Simulation summary

With PBE, we obtain for Ga<sub>2</sub>Cu<sub>2</sub>Se<sub>3</sub>S (space group No. 139) (remark: doubtful: it includes the strain energy of another functional's geometry) a ΔH<sub>mix</sub> relative to CuGaSe<sub>2</sub> (P4/mmm) and CuGaS<sub>2</sub> (P4/mmm) of 3.634 meV per atom.
With PBE, we obtain for Ga<sub>2</sub>Cu<sub>2</sub>SeS<sub>3</sub> (space group No. 139) (remark: doubtful: it includes the strain energy of another functional's geometry) a ΔH<sub>mix</sub> relative to CuGaSe<sub>2</sub> (P4/mmm) and CuGaS<sub>2</sub> (P4/mmm) of 21.84 meV per atom.